Task: estimate the r²SCAN+rVV10 result for orthorhombic Pca2₁ HfO2 ((001) film at +1% biaxial strain) (remark: not checked against measurements).
Answer: mean static k value at fixed strain 21.9, static dielectric constant perpendicular to the film plane at constant strain 22.0, average high-frequency dielectric constant ε_∞ 4.73, static dielectric constant for E ∥ a (long axis), clamped cell 19.4, static dielectric constant along b at fixed strain 24.4 and low-frequency dielectric constant along [001], the polar axis, at constant strain 22.0

Task: estimate the hybrid DFT (HSE06) result for the tetragonal (P42/nmc) phase of HfO2 doped with Ni on 6.25% of cation sites, with 3.12% of the O sites vacant for charge compensation (stress-free, one quasi-random Hf30Ni2O62 cell) (remark: the same calculation in r2SCAN+rVV10 missed its lab check; the tetragonal cell is distorted, and is tetragonal only on average; functionals disagree widely).
Answer: mean static k value at fixed strain 45.8, lowest principal static dielectric constant at constant strain 18.5, middle eigenvalue of the static dielectric tensor at fixed strain 29.5 and largest principal static dielectric constant at fixed strain 89.2

Q: What does DFT (r2SCAN) give for the tetragonal (P42/nmc) phase of Hf0.75Zr0.25O2 doped with La on 6.25% of cation sites, with 1.56% of the O sites vacant for charge compensation (stress-free, one quasi-random Hf23Zr7La2O63 cell) (remark: the same calculation in r2SCAN+rVV10 missed its lab check; the tetragonal cell is distorted, and is tetragonal only on average; the cell is held, and may deform if free; linear only in small fields)?
A: The mean static k value at fixed strain is 31.5, the lowest principal static dielectric constant at constant strain is 24.7, the middle eigenvalue of the static dielectric tensor at fixed strain is 34.3 and the largest principal static dielectric constant at fixed strain is 35.6.

Task: estimate the DFT (LDA) result for La-doped m-HfO2 (P21/c), 6.25 cat% La, with 1.56% compensating O vacancies (clamped to the polar phase's (111) plane at +1% biaxial strain, in its own lowest orientation, one quasi-random Hf30La2O63 cell) (remark: not checked against measurements).
Answer: mean static k value at fixed strain 19.1, static κ normal to the film at fixed strain, with the long axis about 55° and the 2-fold axis about 55° off the film normal and the normal in the obtuse angle 20.1, average high-frequency dielectric constant ε_∞ 5.16, lowest principal static dielectric constant at constant strain 16.8, middle eigenvalue of the static dielectric tensor at fixed strain 19.6 and largest principal static dielectric constant at fixed strain 20.8

Task: estimate the r²SCAN+rVV10 with PBEsol's Born charges and ε∞ result for the RP-type layered perovskite Ba2HfO4 ((001) film at 0% biaxial strain, space group I4/mmm, the ideal Ruddlesden-Popper cell's axes a ≤ b, single domain at 0 K and fixed strain) (remark: not checked against measurements).
Answer: isotropic average of the static dielectric tensor 27.0, static out-of-plane permittivity 18.1, a-axis static dielectric constant 31.4, static dielectric constant along b 31.4 and static ε_r along c 18.1

Task: estimate the DFT (PBEsol) result for monoclinic (P21/c) ZrO2 with Al on 12.5% of the cation sites and compensating vacancies on 3.12% of the O sites, with the dopants filling adjacent cation planes in turn, normal to the polar phase's b axis (stress-free, Zr28Al4O62 cell).
Answer: mean static k value at fixed strain 19.0, lowest principal static dielectric constant at constant strain 16.7, middle eigenvalue of the static dielectric tensor at fixed strain 19.5 and largest principal static dielectric constant at fixed strain 20.8

Task: estimate the DFT (PBEsol) result for rutile TiO2 with 2 Y for Ti and 1 O vacancy in 8 formula units (lowest arrangement found, (110) film clamped to the lattice of MoO2, space group C2, the ideal rutile cell's axes a ≤ b, single domain at 0 K and fixed strain) (remark: the same calculation in r2SCAN+rVV10 missed its lab check; the rutile cell is partly reconstructed; functionals give different space groups; for one orientation of the dopants; undoped rutile TiO2 comes out much too soft).
Answer: isotropic average of the static dielectric tensor 37.3, static out-of-plane permittivity 10.3, a-axis static dielectric constant 42.9, static dielectric constant along b 42.9 and static ε_r along c 26.0

Task: estimate the hybrid DFT (HSE06) result for t-phase Hf0.5Zr0.5O2 (P42/nmc) doped with 6.25% La (cation-site basis) and 3.12% F (anion-site basis) (stress-free, one quasi-random Hf15Zr15La2O62F2 cell) (remark: the same calculation in r2SCAN+rVV10 missed its lab check; the tetragonal cell is distorted, and is tetragonal only on average).
Answer: mean static k value at fixed strain 48.7, lowest principal static dielectric constant at constant strain 19.7, middle eigenvalue of the static dielectric tensor at fixed strain 52.7 and largest principal static dielectric constant at fixed strain 73.7

Task: estimate the DFT (LDA) result for anatase TiO2 co-doped with 2 Ga and 2 Sb on Ti sites per 8 formula units (lowest arrangement found, stress-free, space group P2, the ideal anatase cell's axes a ≤ b, single domain at 0 K and fixed strain) (remark: the same calculation in r2SCAN+rVV10 missed its lab check).
Answer: isotropic average of the static dielectric tensor 18.9, a-axis static dielectric constant 19.9, static dielectric constant along b 19.9 and static ε_r along c 17.1

Task: estimate the DFT (LDA) result for polar Pca2₁ Hf0.25Zr0.75O2 containing Sc on 6.25% of cation sites together with compensating O-site vacancies on 1.56% of O sites (stress-free, one quasi-random Zr23Hf7Sc2O63 cell).
Answer: mean static k value at fixed strain 23.6, static dielectric constant for E ∥ a (long axis), clamped cell 20.5, static dielectric constant along b at fixed strain 25.1 and low-frequency dielectric constant along [001], the polar axis, at constant strain 25.2

Q: What does DFT (LDA) give for Sr-doped m-ZrO2 (P21/c), 3.12 cat% Sr, with 1.56% compensating O vacancies (clamped to the polar phase's (001) plane at -2% biaxial strain, in its own lowest orientation, one quasi-random Zr31SrO63 cell) (remark: not checked against measurements)?
A: The mean static k value at fixed strain is 18.7, the static ε_zz at fixed strain, z along the film normal, the long axis along z and the twofold axis normal to z is 15.9, the average high-frequency dielectric constant ε_∞ is 5.28, the lowest principal static dielectric constant at constant strain is 15.8, the middle eigenvalue of the static dielectric tensor at fixed strain is 19.5 and the largest principal static dielectric constant at fixed strain is 20.7.

Task: estimate the DFT (PBEsol) result for tetragonal (P42/nmc) ZrO2 with Be on 3.12% of the cation sites and compensating vacancies on 1.56% of the O sites (clamped to the polar phase's (111) plane at -2% biaxial strain, in its own lowest orientation, one quasi-random Zr31BeO63 cell) (remark: the same calculation in r2SCAN+rVV10 missed its lab check; linear only in small fields).
Answer: mean static k value at fixed strain 43.0, out-of-plane static dielectric constant (constant strain, fourfold axis ~55° from the surface normal) 52.2, lowest principal static dielectric constant at constant strain 21.1, middle eigenvalue of the static dielectric tensor at fixed strain 41.8 and largest principal static dielectric constant at fixed strain 66.2

Task: estimate the DFT (PBEsol) result for P42/nmc HfO2 containing 3.12 cation% Si and non-compensating O vacancies on 3.12% of the O sublattice (stress-free, one quasi-random Hf31SiO62 cell) (remark: the same calculation in r2SCAN+rVV10 missed its lab check; the cell is held, and may deform if free; functionals disagree widely).
Answer: mean static k value at fixed strain 66.7, lowest principal static dielectric constant at constant strain 21.1, middle eigenvalue of the static dielectric tensor at fixed strain 81.2 and largest principal static dielectric constant at fixed strain 97.8

Q: What does DFT (LDA) give for polar Pca2₁ Hf0.5Zr0.5O2 containing Mg on 3.12% of cation sites together with compensating O-site vacancies on 1.56% of O sites ((111) film at +3% biaxial strain, one quasi-random Zr16Hf15MgO63 cell) (remark: not checked against measurements)?
A: The mean static k value at fixed strain is 27.9, the static dielectric constant perpendicular to the film plane at constant strain is 26.9, the average high-frequency dielectric constant ε_∞ is 5.24, the static dielectric constant for E ∥ a (long axis), clamped cell is 22.0, the static dielectric constant along b at fixed strain is 30.8 and the low-frequency dielectric constant along [001], the polar axis, at constant strain is 30.8.

Q: What does hybrid DFT (HSE06) give for tetragonal (P42/nmc) ZrO2 with uncompensated vacancies on 1.56% of the O sites (stress-free, Zr32O63 cell) (remark: the same calculation in r2SCAN+rVV10 missed its lab check)?
A: The mean static k value at fixed strain is 51.6, the lowest principal static dielectric constant at constant strain is 18.4, the middle eigenvalue of the static dielectric tensor at fixed strain is 66.5 and the largest principal static dielectric constant at fixed strain is 69.9.

Task: estimate the DFT (LDA) result for Sc,V-codoped polar orthorhombic ZrO2 (Pca2₁) with 3.12% Sc and 3.12% V on the cation sites (stress-free, one quasi-random Zr30ScVO64 cell).
Answer: mean static k value at fixed strain 27.5, static dielectric constant for E ∥ a (long axis), clamped cell 24.9, static dielectric constant along b at fixed strain 28.8 and low-frequency dielectric constant along [001], the polar axis, at constant strain 28.8

Q: What does DFT (LDA) give for monoclinic (P21/c) HfO2 with Er on 6.25% of the cation sites and compensating vacancies on 1.56% of the O sites (clamped to the polar phase's (111) plane at +2% biaxial strain, in its own lowest orientation, one quasi-random Hf30Er2O63 cell) (remark: not checked against measurements)?
A: The mean static k value at fixed strain is 18.0, the static κ normal to the film at fixed strain, with the long axis about 55° and the 2-fold axis about 55° off the film normal and the normal in the obtuse angle is 18.6, the average high-frequency dielectric constant ε_∞ is 5.06, the lowest principal static dielectric constant at constant strain is 15.3, the middle eigenvalue of the static dielectric tensor at fixed strain is 19.1 and the largest principal static dielectric constant at fixed strain is 19.6.

Q: What does r²SCAN+rVV10 give for Cd-doped m-Hf0.5Zr0.5O2 (P21/c), 6.25 cat% Cd, with 3.12% compensating O vacancies (stress-free, one quasi-random Hf15Zr15Cd2O62 cell)?
A: The mean static k value at fixed strain is 18.0, the lowest principal static dielectric constant at constant strain is 15.1, the middle eigenvalue of the static dielectric tensor at fixed strain is 19.0 and the largest principal static dielectric constant at fixed strain is 20.0.

Q: What does r²SCAN+rVV10 give for Gd-doped m-HfO2 (P21/c), 6.25 cat% Gd, with 1.56% compensating O vacancies (clamped to the polar phase's (001) plane at +2% biaxial strain, in its own lowest orientation, one quasi-random Hf30Gd2O63 cell) (remark: not checked against measurements)?
A: The mean static k value at fixed strain is 17.2, the clamped out-of-plane static permittivity, with the long and twofold axes both in the film plane is 19.3, the average high-frequency dielectric constant ε_∞ is 4.50, the lowest principal static dielectric constant at constant strain is 14.7, the middle eigenvalue of the static dielectric tensor at fixed strain is 17.4 and the largest principal static dielectric constant at fixed strain is 19.4.

Q: What does DFT (r2SCAN) give for P42/nmc Hf0.5Zr0.5O2 containing 3.12 cation% Ge and non-compensating O vacancies on 1.56% of the O sublattice (stress-free, one quasi-random Zr16Hf15GeO63 cell) (remark: the same calculation in r2SCAN+rVV10 missed its lab check; the tetragonal cell is distorted, and is tetragonal only on average; functionals disagree widely)?
A: The mean static k value at fixed strain is 36.8, the lowest principal static dielectric constant at constant strain is 21.0, the middle eigenvalue of the static dielectric tensor at fixed strain is 40.8 and the largest principal static dielectric constant at fixed strain is 48.7.

Task: estimate the hybrid DFT (HSE06) result for Hf0.25Zr0.75O2 in the polar orthorhombic phase (space group Pca2_1, No. 29) with uncompensated V_O on 4.69% of O sites (stress-free, one quasi-random Zr24Hf8O61 cell) (remark: not checked against measurements).
Answer: mean static k value at fixed strain 23.6, average high-frequency dielectric constant ε_∞ 5.16, static dielectric constant for E ∥ a (long axis), clamped cell 20.6, static dielectric constant along b at fixed strain 25.2 and low-frequency dielectric constant along [001], the polar axis, at constant strain 24.9

Q: What does r²SCAN+rVV10 with PBEsol's Born charges and ε∞ give for Cd-doped SrTiO3 perovskite (1 Cd replacing Sr per 8 f.u.) (stress-free, space group C2, pseudocubic axes a ≤ b ≤ c, single domain at 0 K and fixed strain) (remark: this method missed its lab check; a very soft mode makes the permittivity uncertain along one axis; functionals disagree on whether it's polar; the cell is polar, so this may be a frozen ferroelectric's response; omits the quantum motion that keeps real SrTiO3 non-polar)?
A: The isotropic average of the static dielectric tensor is 387, the a-axis static dielectric constant is 268, the static dielectric constant along b is 268 and the static ε_r along c is 630.

Q: What does r²SCAN+rVV10 give for Ca-doped m-Hf0.5Zr0.5O2 (P21/c), 3.12 cat% Ca, with 1.56% compensating O vacancies (clamped to the polar phase's (001) plane at +1% biaxial strain, in its own lowest orientation, one quasi-random Zr16Hf15CaO63 cell) (remark: not checked against measurements)?
A: The mean static k value at fixed strain is 19.0, the static ε_zz at fixed strain, z along the film normal, the long axis along z and the twofold axis normal to z is 15.8, the average high-frequency dielectric constant ε_∞ is 4.70, the lowest principal static dielectric constant at constant strain is 15.5, the middle eigenvalue of the static dielectric tensor at fixed strain is 20.6 and the largest principal static dielectric constant at fixed strain is 20.9.

Q: What does DFT (PBEsol) give for tetragonal P42/nmc HfO2 with Si substituting 6.25% of the cations (clamped to the polar phase's (111) plane at -2% biaxial strain, in its own lowest orientation, one quasi-random Hf30Si2O64 cell) (remark: the same calculation in r2SCAN+rVV10 missed its lab check; the tetragonal cell is distorted, and is tetragonal only on average)?
A: The mean static k value at fixed strain is 26.2, the out-of-plane static dielectric constant (constant strain, fourfold axis ~55° from the surface normal) is 22.5, the lowest principal static dielectric constant at constant strain is 18.9, the middle eigenvalue of the static dielectric tensor at fixed strain is 23.2 and the largest principal static dielectric constant at fixed strain is 36.6.

Task: estimate the DFT (r2SCAN) result for monoclinic (P21/c) ZrO2 with Sc on 12.5% of the cation sites and Ta on 12.5% of the cation sites (stress-free, one quasi-random Zr24Sc4Ta4O64 cell).
Answer: mean static k value at fixed strain 20.6, lowest principal static dielectric constant at constant strain 16.7, middle eigenvalue of the static dielectric tensor at fixed strain 21.5 and largest principal static dielectric constant at fixed strain 23.5

Task: estimate the DFT (PBEsol) result for monoclinic P21/c Hf0.5Zr0.5O2 with uncompensated V_O on 3.12% of the O sites (clamped to the polar phase's (001) plane at +2% biaxial strain, in its own lowest orientation, one quasi-random Hf16Zr16O62 cell) (remark: not checked against measurements).
Answer: mean static k value at fixed strain 19.7, clamped out-of-plane static permittivity, with the long and twofold axes both in the film plane 22.8, average high-frequency dielectric constant ε_∞ 5.63, lowest principal static dielectric constant at constant strain 16.5, middle eigenvalue of the static dielectric tensor at fixed strain 19.8 and largest principal static dielectric constant at fixed strain 22.8

Task: estimate the DFT (LDA) result for monoclinic (P21/c) Hf0.75Zr0.25O2 with Ga on 6.25% of the cation sites and compensating vacancies on 1.56% of the O sites (stress-free, one quasi-random Hf23Zr7Ga2O63 cell).
Answer: mean static k value at fixed strain 17.9, lowest principal static dielectric constant at constant strain 15.0, middle eigenvalue of the static dielectric tensor at fixed strain 18.6 and largest principal static dielectric constant at fixed strain 20.1

Task: estimate the r²SCAN+rVV10 result for Zn-doped m-ZrO2 (P21/c), 6.25 cat% Zn, with 3.12% compensating O vacancies (stress-free, one quasi-random Zr30Zn2O62 cell).
Answer: mean static k value at fixed strain 19.2, lowest principal static dielectric constant at constant strain 16.1, middle eigenvalue of the static dielectric tensor at fixed strain 20.1 and largest principal static dielectric constant at fixed strain 21.3

Task: estimate the r²SCAN+rVV10 with PBEsol's Born charges and ε∞ result for Y-doped SrHfO3 perovskite with 1 Y on Hf sites and 1 interstitial hydrogen per 8 f.u. (lowest arrangement found, stress-free, space group P1, pseudocubic axes a ≤ b ≤ c, single domain at 0 K and fixed strain) (remark: this method missed its lab check).
Answer: isotropic average of the static dielectric tensor 29.1, a-axis static dielectric constant 27.6, static dielectric constant along b 28.9 and static ε_r along c 30.8

Q: What does DFT (PBEsol) give for Al:Hf0.5Zr0.5O2, monoclinic P21/c, with Al on 6.25% of cation sites, compensating V_O on 1.56% and uncompensated V_O on 3.12% of O sites (stress-free, one quasi-random Hf15Zr15Al2O61 cell) (remark: not checked against measurements)?
A: The mean static k value at fixed strain is 19.5, the average high-frequency dielectric constant ε_∞ is 5.58, the lowest principal static dielectric constant at constant strain is 16.2, the middle eigenvalue of the static dielectric tensor at fixed strain is 20.4 and the largest principal static dielectric constant at fixed strain is 22.0.

Task: estimate the DFT (PBEsol) result for monoclinic (P21/c) ZrO2 with Si on 6.25% of the cation sites (clamped to the polar phase's (001) plane at -3% biaxial strain, in its own lowest orientation, one quasi-random Zr30Si2O64 cell) (remark: not checked against measurements).
Answer: mean static k value at fixed strain 20.1, static ε_zz at fixed strain, z along the film normal, the long axis along z and the twofold axis normal to z 16.9, average high-frequency dielectric constant ε_∞ 5.25, lowest principal static dielectric constant at constant strain 16.8, middle eigenvalue of the static dielectric tensor at fixed strain 21.0 and largest principal static dielectric constant at fixed strain 22.4

Q: What does DFT (PBEsol) give for monoclinic (P21/c) Hf0.5Zr0.5O2 with Ba on 6.25% of the cation sites and compensating vacancies on 3.12% of the O sites (clamped to the polar phase's (111) plane at +2% biaxial strain, in its own lowest orientation, one quasi-random Hf15Zr15Ba2O62 cell) (remark: not checked against measurements)?
A: The mean static k value at fixed strain is 20.8, the static κ normal to the film at fixed strain, with the long axis about 55° and the 2-fold axis about 55° off the film normal and the normal in the obtuse angle is 21.8, the average high-frequency dielectric constant ε_∞ is 5.22, the lowest principal static dielectric constant at constant strain is 17.4, the middle eigenvalue of the static dielectric tensor at fixed strain is 22.2 and the largest principal static dielectric constant at fixed strain is 22.8.